At the GGA-PBEsol level, atomic Si_ads on the (111) face of Cu (Fm-3m, no. 225) (unreconstructed, with the A step (close-packed, with a square microfacet), on the vicinal (557) surface with terraces 12.4 Å wide, one Si per 7.6 Å of step, with Si at the step, bonded to 2 Cu of the step's foot, 2 Cu of the step's edge and 1 Cu of the terrace) (remark: not checked against measurements) shows an energy relative to its best terrace site of -1.05 eV.
According to r2SCAN+rVV10 on rescaled PBEsol geometries, atomic H_ads on the (110) face of AlNi (Pm-3m, no. 221) (unreconstructed, with the step along [1-11], on the vicinal (5 4 -1) surface with terraces 10.5 Å wide, one H per 9.9 Å of step, with H at the step, bonded to 1 Ni of the step's edge and 1 Ni of the terrace) (remark: not checked against measurements) has an energy relative to its best terrace site of -0.04 eV.